DFT results

Q: What does r2SCAN meta-GGA give for palladium at the silicon position in beta-trisilicon tetranitride (spin magnetic moments of 3 and 2 μB in charge states -1 and -2, respectively) (remark: the spin is unsure; this method missed its lab check)?
A: The (2−/1−) thermodynamic transition level above the valence band edge is 2.25 eV and the (2−/1−) thermodynamic transition level below the conduction band edge is 2.74 eV.

Q: What does DD-RSH-CAM give for ruthenium at the boron position in cubic boron monoarsenide (remark: less sure for a partly filled d or f shell)?
A: The (0/1+) thermodynamic transition level above the valence band edge is 0.94 eV, the (0/1+) thermodynamic transition level below the conduction band edge is 0.85 eV, the (1−/0) thermodynamic transition level above the valence band edge is 1.47 eV and the (1−/0) thermodynamic transition level below the conduction band edge is 0.32 eV.

Q: What does r2SCAN meta-GGA give for interstitial oxygen in amorphous gallium zinc oxide (Ga:Zn = 1:5) (mean across sites) (remark: a learned potential made the glass; not checked against measurements, and a related check on crystals missed)?
A: The (2−/0) thermodynamic transition level above the valence band edge is 0.40 eV.

Q: What does DD-RSH-CAM give for palladium at the hafnium position in hafnium dioxide (HfO₂) (Pca2₁, orthorhombic) (remark: less sure for a partly filled d or f shell)?
A: The (0/1+) thermodynamic transition level above the valence band edge is 1.68 eV, the (0/1+) thermodynamic transition level below the conduction band edge is 5.43 eV, the (1−/0) thermodynamic transition level above the valence band edge is 2.38 eV, the (1−/0) thermodynamic transition level below the conduction band edge is 4.72 eV, the (2−/1−) thermodynamic transition level above the valence band edge is 3.06 eV and the (2−/1−) thermodynamic transition level below the conduction band edge is 4.05 eV.